| compound | system | theory | remark | result |
|---|---|---|---|---|
| the reaction AlH3(N(CH3)3)* → AlH3* + N(CH3)3* on Al-terminated Al3Ti(110) precovered with 3.6 CH3CH(CH3)O per nm² | 1.4 nm² cell | optB88-vdW//rev-vdW-DF2 | the same calculation in rev-vdW-DF2 missed its lab check on clean surfaces' barriers; the layer rearranges into a higher form than its reference, and a lower one may exist; the barrier may be far too high, as the top wasn't joined to the reactant; no saddle, as the path falls straight to the products | peak energy of the proposed reaction pathway with respect to the adsorbed reactant 0.58 eV; barrier along the proposed path, relative to the gas-phase reactant -0.21 eV |
| elementary step NiCl2(ads) → NiCl(ads) + Cl(ads) on Ni-terminated δ-Ni2Si(100) (cell axes b < a < c) at Ni precoverage of 22.9 nm⁻² | supercell area of 1.05 nm² | optB88-vdW//rev-vdW-DF2 | the same calculation in rev-vdW-DF2 missed its lab check on clean surfaces' barriers; a bond is so stretched that an adsorbate may be little more than its pieces; an adsorbed state may be short-lived; it may split as it lands; no saddle was found on the path | peak energy of the proposed reaction pathway with respect to the adsorbed reactant 0.00 eV |
| Br elimination from adsorbed NbBr5 to adsorbed NbBr4 on Si-terminated NbSi2(10-12) already carrying 6.5 Br/nm² | supercell area of 1.53 nm² | RPBE//rev-vdW-DF2 | the surface itself rearranges; the barrier may be far too high, as the top wasn't joined to the reactant; no saddle, as the path falls straight to the products; the reactant is unbound in this method, so this means little | peak energy of the proposed reaction pathway with respect to the adsorbed reactant 0.71 eV |
| the reaction SiHCH3* → SiCH3* + H* on Mo/Si-terminated tetragonal MoSi2(110) | - | RPBE//rev-vdW-DF2 | no saddle was found on the path; the top lies below the separated reactants or products | peak energy of the proposed reaction pathway with respect to the adsorbed reactant 0.06 eV |
| bond-breaking step RhCl(PF3)2* → Rh(PF3)2* + chlorine adatom on rhodium (111) with a preadsorbed C2H5 density of 5.1 nm⁻² | supercell area of 1.57 nm² | RPBE//rev-vdW-DF2 | the barrier may be too high, as the path starts above the reactants' lowest state; no saddle was found on the path; the reactant is unbound in this method, so this means little | peak energy of the proposed reaction pathway with respect to the adsorbed reactant 0.31 eV |
| the reaction MoCp2Cl2* → MoCp2Cl* + Cl* on Mo(110) precovered with 6.8 Cl per nm² | 1.75 nm² cell | r2SCAN+rVV10//rev-vdW-DF2 | the same calculation in rev-vdW-DF2 missed its lab check on clean surfaces' barriers; an adsorbed state may be short-lived; no saddle, as the path falls straight to the products | peak energy of the proposed reaction pathway with respect to the adsorbed reactant 0.28 eV |
| the reaction Hf(NH2)F2* → Hf(HF)(NH)F* on Hf/N-terminated HfN(100) | - | RPBE//rev-vdW-DF2 | no saddle, and the path may rise further | peak energy of the proposed reaction pathway with respect to the adsorbed reactant 2.90 eV |
| the reaction Al(CH3CH(CH2)CH3)3* → Al(CH3CH(CH2)CH3)2* + CH3CH(CH2)CH3* on Al/Sc-terminated Al3Sc(111) precovered with 10.3 Sc per nm² | 2.03 nm² cell | rev-vdW-DF2 | this method missed its lab check on clean surfaces' barriers; the surface itself rearranges; no saddle was found on the path | peak energy of the proposed reaction pathway with respect to the adsorbed reactant 0.33 eV; barrier along the proposed path, relative to the gas-phase reactant -2.88 eV; shift in the gas-referenced energy maximum of the proposed path relative to the clean surface -1.57 eV |
| elementary step Ta(CH3)3Cl2* → Ta(CH3)3Cl* + Cl* on the Si-terminated (10-12) surface of TaSi2 at a preadsorbed Si coverage of 11.8 nm⁻² | supercell area of 1.53 nm² | r2SCAN+rVV10//rev-vdW-DF2 | the same calculation in rev-vdW-DF2 missed its lab check on clean surfaces' barriers; no saddle, as the path falls straight to the products; the top lies below the separated reactants or products | peak energy of the proposed reaction pathway with respect to the adsorbed reactant -0.24 eV; barrier along the proposed path, relative to the gas-phase reactant -0.97 eV |
| surface reaction Si3H8* → SiH3SiH2SiH2* + H* on the (111) face of NiSi with mixed Ni–Si termination and 1.9 preadsorbed OCH(CH3)CH2N(CH3)2 per nm² | 1.54 nm² cell, dmap: 1-dimethylamino-2-propoxide | r2SCAN+rVV10//rev-vdW-DF2 | the same calculation in rev-vdW-DF2 missed its lab check on clean surfaces' barriers; an adsorbed state may be short-lived; it may split as it lands; the layer has a lower arrangement that the search missed; getting through the layer probably has a higher barrier; no saddle, as the path falls straight to the products; the top lies below the separated reactants or products | peak energy of the proposed reaction pathway with respect to the adsorbed reactant -0.18 eV |